Calculated properties

| Compound | System | Method | Remark | Result |
|---|---|---|---|---|
| amorphous In-Ga-Zn oxide (In:Ga:Zn = 4:1:1) | O atom (of a hydroxyl; neighbours In at 2.12 Å (which has 6 O), In at 2.27 Å (4 O), In at 2.48 Å (6 O); H at 0.987 Å; 0.99 Å from the defect) at interstitial H (charge -1; as a hydroxyl; nearest metals In at 2.3 Å, Zn at 2.4 Å, In at 2.5 Å, Zn at 2.5 Å and In at 2.7 Å) | LAK ΔSCF on r²SCAN geometries | a learned potential made the glass; it may ionize in a larger cell; metals trap two of the electrons, and in HSE06 such forms are almost never as stable as charge +1; without the cell's charged background, about 0.2 eV higher per unit of positive charge | O 1s core-level shift (CLS) from the mean O binding energy in the pristine film 0.80 eV |
| amorphous phase of InGaZnO4 (270 K/ps quench) | O atom (neighbours Ga at 1.88 Å (which has 5 O), In at 2.15 Å (5 O), Ga at 2.15 Å (5 O); 2.63 Å from the defect) at an O vacancy holding one H (charge +1; as H on metal; the missing O was bonded to 1 In, 1 Ga and 2 Zn; nearest metals Ga at 1.9 Å, In at 2.2 Å, Zn at 2.3 Å, Zn at 2.5 Å and Zn at 3.6 Å) | DFT (r2SCAN) | such values missed their lab check; a learned potential made the glass; includes a lasting rearrangement of the glass | oxygen-17 quadrupolar coupling C_Q 5.03 MHz; η (EFG) 0.41 |
| polar dissociation of an isolated AgCl(N2) molecule to AgCl⁻ and N2⁺ by electron impact | - | CCSD(T)//ωB97X-D3(BJ) | not checked against measurements | thermodynamic threshold energy at 0 K 14.55 eV |
| OH-terminated amorphous SiO2 (4.1 OH nm⁻²) | reaction O-[C5H13O2Si]* + RuCp2 → O-Ru(C5H5)* + [C5H13O2Si]C5H5 (RuCp2 = bis(cyclopentadienyl)ruthenium) at a full inhibitor layer of trimethoxy(propyl)silane (bound by Si(nPr)(OMe)3 + H* → SiC5H13O2* + CH4O; 2.8 per nm²), less one molecule per cell,, surface cell area 1.45 nm², p = 10 Pa | transition-state theory on ωB97M-V//r²SCAN+rVV10 | not checked against measurements; a higher saddle may lie on the way; from a constrained structure, not a true saddle; one patch of a glass that a learned potential made; the slab has a lower form; with estimated vibrations | log10 of the forward rate constant from the adsorbed state (s⁻¹) at 250 °C -25.6 |